DFT results

AtF3 (Cmcm) | rVV10 | lowest Γ-point phonon frequency excluding acoustic modes (imaginary reported as negative) 73.38 1/cm
c-Zr3N4 (I-43d) | LDA | calculated direct gap E_g,dir 0.602 eV; vs expt.: band gap = 1.6 eV (cubic (c-Zr3N4))
Ag3TaS2Te2 (C2) | r²SCAN | K_0 46 GPa
monoclinic ordered Al₀.₇₅In₀.₂₅P₀.₂₅As₀.₂₅Sb₀.₅ (Cm, No. 8) | MACE-MPA-0 (machine-learned potential) | G_H 24.63 GPa | polycrystalline Young's modulus (Hill) 64.60 GPa | highest zone-center phonon frequency of the computed cell 353.1 1/cm | energy relative to the composition-weighted average of In₄PAsSb₂ and Al₄PAsSb₂ in their Cm forms 30.09 meV/atom | polycrystalline Poisson's ratio ν (Hill average) 0.311 | Vickers hardness (empirical model) 3.719 GPa